Calculated properties

wurtzite-derived Mg2PN3, +1% [001] uniaxial strain, lateral dimensions fixed by BLYP → calculated smallest direct gap 4.463 eV
orthorhombic strontium lead sulfide SrPb3S4 (Cmmm) by HSE06 → calculated smallest direct gap 1.285 eV
orthorhombic Cd2HgS2Te (Imm2) by HSE06 → calculated smallest direct gap 0.885 eV
orthorhombic Sn2GeSiO8 (Imm2) by evGW0@r²SCAN → calculated smallest direct gap 4.124 eV
rhombohedral lead niobium oxide Pb3Nb2O8 (R-3m) by HSE06 → calculated smallest direct gap 4.368 eV
monoclinic potassium hydrosulfide (KHS) (P21/m), (001) plane strained biaxially by -2.4% by HSE06 → calculated smallest direct gap 4.504 eV
stannite Ag2ZnSiS4 by HSE06 → calculated smallest direct gap 2.499 eV, hole mass (harmonic mean over directions) 1.048 m_e [expt.: Ag2ZnSiS4 (Pc): optical gap 3.28 eV]
orthorhombic Hg3ZnSeTe3 (Pmm2) by HSE06 → calculated smallest direct gap 0.312 eV
tetragonal aluminum niobate (AlNbO4) (I41md), shear strain of +2.25% between the [001] and [100] directions by WC → calculated smallest direct gap 2.159 eV
monoclinic barium strontium magnesium arsenide BaSr3Mg2As4 (Cm), cell parameters taken from BaSr3Mg2P4 by GLLB-SC → calculated smallest direct gap 2.483 eV
rhombohedral magnesium tin sulfide MgSnS3 (R-3) by rVV10 → calculated smallest direct gap 1.071 eV
PbO2 (Pnnm) by WC (remark: doubtful: the gap is so narrow that the bands may be crossed or inverted) → calculated smallest direct gap 0.064 eV
triclinic AlSb3Nb4O16 (P1) by PBEsol (remark: doubtful: the cell isn't fully relaxed) → calculated smallest direct gap 2.014 eV
monoclinic AlSiTe3 (C2/m), (001) plane strained biaxially by +1% by r²SCAN0 → calculated smallest direct gap 2.641 eV
rhombohedral Ga2SeS (R3m), uniaxial strain ε = -0.5% along [1-100] by HSE06+D3(BJ) → calculated smallest direct gap 2.120 eV, energy relative to the unstrained cell 0.185 meV/atom, uniaxial stress, positive in tension -0.531 GPa
monoclinic lead tin cadmium selenide Pb2SnCdSe4 (Pm) by PBE0 → calculated smallest direct gap 2.589 eV